Formula	Space group	Case	Method	Result
Ce2SbTe	P4/mmm, tetragonal	-	r2SCAN+rVV10	average volume per atom 33.2 Å³/atom
intermetallic LiSn3	I4/mmm, tetragonal	(1 0 0) surface plane	r2SCAN+rVV10	γ_surf 0.50 J m-2
Sc2Au	Pnma	(201) surface	DFT-LDA	work function Φ 3.64 eV
intermetallic Zr2Ir2Zn	Immm, orthorhombic	-	DFT (r2SCAN)	average volume per atom 17.9 Å³/atom
Sr2CuO2Br	R-3m, rhombohedral	(10-17) surface plane	r2SCAN+rVV10	γ_surf 0.68 J m-2
Sr2AgO2Br	R-3m	(10-14) surface	r2SCAN+rVV10	IP 4.42 eV
CaIr2Si2 (calcium iridium silicide)	I4/mmm, tetragonal	-	r2SCAN+rVV10	E_f -1.01 eV atom⁻¹
LiNi2Si (lithium nickel silicide)	Fm-3m, cubic	-	DFT (r2SCAN)	average volume per atom 10.3 Å³/atom